| Formula | Symmetry | System | Functional | Remark | Result | expt. |
|---|---|---|---|---|---|---|
| CaMgF4 | Pmn21 | on the lattice of SrMgF4 | HSE06@PBE | - | theoretical band gap 7.76 eV | - |
| V2TaTiC4 | P2/c | -0.75% biaxial strain in the (100) plane | GFN1-xTB (tight binding) | doubtful: it relaxed to a cell whose proportions differ from the given one's by over 8% | average volume per atom 8.2 Å^3/atom | - |
| GeSi7 | Pmm2 | - | Tersoff (force field) | - | average volume per atom 20.3 Å^3/atom | - |
| Ag4ClI3 | P3m1 | +1% uniaxial strain along [11-20] | PBE0@PBE | - | theoretical direct band gap 2.830 eV | - |
| BaCuTeF | P4/nmm | - | DFT-LDA | - | lowest zone-center optical phonon frequency (negative if imaginary) -36.92 cm^-1 | - |
| NiNb2S5 | Cmcm | -2.25% biaxial strain in the (010) plane | PBE+D3(BJ) | - | theoretical band gap 0.00 eV | - |
| MnHgSe2 | R3m | - | DFT (PBE) | not the ground state | largest atomic spin magnetic moment 4.215 Bohr magnetons | - |
| CaMnN2 | P63/mmc | spins alternating (0001) planes | DFT-LDA | doubtful: it includes the strain energy of another functional's geometry | energy difference ΔE with respect to the ferromagnetically initialised state -6.50 meV per Mn atom | - |
| Hf4Zr3N7 | R-3m | +0.5% uniaxial strain along [0001] | DFT (PBEsol) | - | average lateral strain -0.146 % | - |
| Pd3Nb2Se8 | Pbam | - | DFT (PBE) | - | ΔHf -0.64 eV per atom | - |
| SbF3 (antimony trifluoride) | Fm-3m | - | DFT (PBE) | - | calculated density 6.451 g/cm3; average distance from each atom to its closest neighbor 2.463 Å; unit cell dimension a 5.688 Å; mean bond length between the Sb site and its 8 nearest neighbours 2.463 Å | SbF3 (Ama2): density 4.38 g/cm³ |
| Tl2Ga2SSe3 | P3m1 | - | PBE+D3(BJ) | without LO-TO splitting | ω_max(Γ) 258 cm^-1 | - |
| Al2PSb | R3m | -2.4% biaxial strain in the (11-20) plane | DFT (PBEsol) | without LO-TO splitting | ω_max(Γ) 434 cm^-1 | - |
| HgZnTe2 | P-4m2 | - | DFT-LDA | - | ΔHf -0.27 eV per atom | - |
| TaSn3Se8 | - | two-dimensional crystal, +1% biaxial strain in its plane | DFT (PBEsol) | - | vacuum work function 5.63 eV | - |
| Ti3V2N5 | R-3m | at 10 GPa | PET-MAD-S 1.6 (machine-learned potential) | - | average volume per atom 8.9 Å^3/atom | - |